Calculated properties

Crystal  Case  Method  Remark  Maximum harmonic vibrational wavenumber [cm^-1]
aqueous [WF(OH)3(H2O)2]  distorted octahedral, triplet  B3LYP-D4/C-PCM with no outer waters  -  3821
monoanion [Ge(C<sub>6</sub>H<sub>4</sub>O<sub>2</sub>)<sub>2</sub>(OH)(H<sub>2</sub>O)]⁻ in water solution  octahedral, singlet, ligand bound by 4 phenolic O; ligand, in any protonation state: catecholate  B3LYP-D4/C-PCM with no outer waters  -  3812
[Mo(C<sub>5</sub>H<sub>7</sub>O<sub>2</sub>)(H<sub>2</sub>O)<sub>4</sub>]2+ in water  octahedral, quartet, ligand bound by 2 carbonyl O; ligand, in any protonation state: acetylacetonate  B3LYP-D4/C-PCM with no outer waters  -  3800
monoanion [TaO(C<sub>2</sub>H<sub>3</sub>O<sub>2</sub>)<sub>2</sub>(OH)<sub>2</sub>(H<sub>2</sub>O)]⁻ in water solution  distorted octahedral, singlet, ligand bound by 2 carboxyl O; ligand, in any protonation state: acetate  B3LYP-D4/C-PCM with no outer waters  -  3806
[Ba(NO<sub>3</sub>)(H<sub>2</sub>O)<sub>8</sub>]⁺(aq)  capped square antiprismatic, singlet, ligand bound by 1 O; ligand, in any protonation state: nitrate  B3LYP-D4/C-PCM with no outer waters  -  3852
aqueous [Pd(SO4)(OH)(H2O)2]⁻  square planar, singlet, ligand bound by 1 sulfuryl O; ligand, in any protonation state: sulfate  B3LYP-D4/C-PCM with no outer waters  -  3790
aqueous [Fe(C6H12NO4)(H2O)2]²⁺  distorted octahedral, sextet, ligand bound by 2 alcohol OH, 1 amine N and 1 carboxyl O, protonated at coordinated alcohol O ×2; ligand, in any protonation state: bicinate  B3LYP-D4/C-PCM with no outer waters  -  3817
monoanion [WF<sub>2</sub>(OH)<sub>3</sub>(H<sub>2</sub>O)]⁻ in water solution  octahedral coordination, spin triplet  B3LYP-D4/C-PCM with no outer waters  -  3820
[Ti(C<sub>6</sub>H<sub>6</sub>O<sub>7</sub>)(OH)(H<sub>2</sub>O)<sub>2</sub>]⁺(aq)  distorted octahedral, singlet, ligand bound by 1 alcohol O and 2 carboxyl O, protonated at carboxyl O ×2; ligand, in any protonation state: citrate  B3LYP-D4/C-PCM with no outer waters  -  3812
aqueous [Ru(C2O4)3]³⁻  octahedral, doublet, ligand bound by 6 carboxyl O; ligand, in any protonation state: oxalate  B3LYP-D4/C-PCM with no outer waters  -  1712
aqueous [Sr(C4H4O6)(OH)(H2O)5]⁻  distorted pentagonal bipyramidal, singlet, ligand bound by 1 carboxyl O, protonated at alcohol O ×2; ligand, in any protonation state: L-tartrate  B3LYP-D4/C-PCM with no outer waters  -  3847
monoanion [Ge(C<sub>9</sub>H<sub>6</sub>NO)(OH)<sub>4</sub>]⁻ in water solution  octahedral, singlet, ligand bound by 1 phenolic O and 1 ring N; ligand, in any protonation state: 8-hydroxyquinolinate  B3LYP-D4/C-PCM with no outer waters  -  3819
monoanion [MoO<sub>2</sub>(C<sub>2</sub>HO<sub>4</sub>)(C<sub>2</sub>H<sub>2</sub>O<sub>4</sub>)(C<sub>2</sub>O<sub>4</sub>)]⁻ in water solution  distorted octahedral, singlet, ligand bound by 4 carboxyl O, protonated at carboxyl O ×3; ligand, in any protonation state: oxalate  B3LYP-D4/C-PCM with no outer waters  -  3675
aqueous [Ti(NH3)(OH)(H2O)4]²⁺  octahedral, doublet  B3LYP-D4/C-PCM with no outer waters  -  3828
aqueous [Au(CH3N5)(OH)2(H2O)]⁺  square planar, singlet, ligand bound by 1 ring N, protonated at ring N; ligand, in any protonation state: 5-aminotetrazolate  B3LYP-D4/C-PCM with no outer waters  -  3754
aqueous [Bi(C6H6O7)(H2O)5]⁺  distorted dodecahedral, singlet, ligand bound by 1 alcohol OH and 2 carboxyl O, protonated at carboxyl O and coordinated alcohol O; ligand, in any protonation state: citrate  B3LYP-D4/C-PCM with no outer waters  -  3828
AsO<sub>2</sub>(HPO<sub>4</sub>)(OH)²⁻ (aq)  tetrahedral, singlet, ligand bound by 1 phosphoryl O, protonated at phosphoryl O; ligand, in any protonation state: phosphate  B3LYP-D4/C-PCM with no outer waters  -  3347
aqueous [Co(C3H4N2)2(OH)(H2O)2]⁺  trigonal bipyramidal, quartet, ligand bound by 2 ring N, protonated at ring N ×2; ligand, in any protonation state: imidazole  B3LYP-D4/C-PCM with no outer waters  -  3843
aqueous [TeO2(H3SiO4)(OH)3]²⁻  octahedral, singlet, ligand bound by 1 O, protonated at O ×3; ligand, in any protonation state: silicate  B3LYP-D4/C-PCM with no outer waters  -  3812
[Ru(HO<sub>2</sub>)<sub>2</sub>(H<sub>2</sub>O)<sub>4</sub>]2+ in water  octahedral, triplet, ligand bound by 2 O, protonated at O ×2; ligand, in any protonation state: peroxide  B3LYP-D4/C-PCM with no outer waters  a ligand is largely a radical, so the oxidation state is only formal  3787